{"compound": "ThBeN2", "space_group": "#63", "method": "r2SCAN", "V/N [A^3/atom]": 12}
{"compound": "ordered Hf0.5Zr0.5Ni3", "space_group": "#225", "method": "PBEsol", "V/N [A^3/atom]": 13}
{"compound": "AlZn3NaSe5", "space_group": "#19", "method": "r2SCAN+rVV10", "V/N [A^3/atom]": 23}
{"compound": "PtCo2N", "space_group": "#194", "system": "spin polarisation off", "method": "r2SCAN", "V/N [A^3/atom]": 10}
{"compound": "NbNa3S4", "space_group": "#114", "method": "r2SCAN+rVV10", "V/N [A^3/atom]": 22}
{"compound": "SbAsTe3", "space_group": "#12", "method": "r2SCAN+rVV10", "V/N [A^3/atom]": 31}
{"compound": "V2MgB6", "space_group": "#166", "method": "r2SCAN", "V/N [A^3/atom]": 8}
{"compound": "CuZn7Ta16O48", "space_group": "C2/m", "method": "r2SCANh", "V/N [A^3/atom]": 11}